{"formula": "corundum (Al2O3)", "case": "Y–Zn defect pair (Y_Al–Zn_Al), charge +1, spin 1, about C1 symmetry, nucleus: Al with 6 O at 1.83 to 2.01 Å, 1.89 Å from the atom with the most spin", "xc": "DD-PBE0 on HSE06 geometries", "remark": "the isotropic part lacks core polarization", "isotropic ²⁷Al HFCC [MHz]": -13.1, "axial part b of the aluminum-27 hyperfine interaction (A∥ = A_iso + 2b) [MHz]": 0.63}
{"formula": "wurtzite AlN", "sg": "P63mc", "case": "C–Zr defect pair (C_N–Zr_Al), charge -1, spin 1/2, about Cs symmetry, nucleus: Al with 4 N at 1.84 to 1.90 Å, 3.22 Å from the atom with the most spin, mean of 2 alike", "xc": "HSE06", "remark": "the isotropic part lacks core polarization", "isotropic ²⁷Al HFCC [MHz]": 46.1, "axial part b of the aluminum-27 hyperfine interaction (A∥ = A_iso + 2b) [MHz]": 2.17}